tetragonal TaMoC2 in P4/mmm | r²SCAN+D3(BJ) | cell volume per atom: 10.6 Å³ per atom
TaRuCoAl in P4mm | DFT (PBE) | cell volume per atom: 14.1 Å³ per atom
4H-SiC in P63mc | GW (G₀W₀@PBEsol) | calculated min. direct gap: 4.326 eV [lab value: SiC (3C, F-43m): smallest direct gap = 6.0 eV (298 K)]
hexagonal WN in P-6m2, +3% equibiaxial strain in (0001) | DFT (PBE) | electronic DOS in a window of about ±0.2 eV centered on the Fermi energy: 0.524 states/eV per atom | mean Fermi speed: 6.748 10⁵ m/s | total energy per atom referenced to zero strain: 33.34 meV per atom | avg. in-plane stress (+ = tension): 17.32 GPa